DFT results

a free-standing (001) film of 6 cation layers cut from antipolar orthorhombic (Pbca) HfO2, indexed on a 10.0 × 5.2 × 5.0 Å cell, with 2 × (O replaced by 2 F) on each face per 52 Å² cell; r2SCAN+rVV10 (remark: not checked against measurements); percent change in the distance between cation planes 1 and 2 with respect to the bulk (counting inward from each surface and averaging the two) -6.2 %; percent change in the distance between cation planes 2 and 3 with respect to the bulk (counting inward from each surface and averaging the two) 1.4 %; percent change in the distance between cation planes 3 and 4 with respect to the bulk (counting inward from each surface and averaging the two) -0.3 %
Pca2_1 Hf0.5Zr0.5O2 (001) slab in vacuum (6 cation layers), polar c axis, alternating Hf and Zr planes, 2 H2O adsorbed on each surface per 26 Å² cell, surfaces labeled by the as-cut polarization; r2SCAN+rVV10 (remark: not checked against measurements; the film left that phase as it relaxed, and what it became depends on the search); deviation of the cation interplanar spacing d_1,2 from its bulk value (planes indexed from the surface with positive polarization charge) -8.5 %; deviation of the cation interplanar spacing d_2,3 from its bulk value (planes indexed from the surface with positive polarization charge) 11.9 %; deviation of the cation interplanar spacing d_3,4 from its bulk value (planes indexed from the surface with positive polarization charge) -8.8 %; deviation of the cation interplanar spacing d_4,5 from its bulk value (planes indexed from the surface with positive polarization charge) 11.9 %; deviation of the cation interplanar spacing d_5,6 from its bulk value (planes indexed from the surface with positive polarization charge) -8.5 %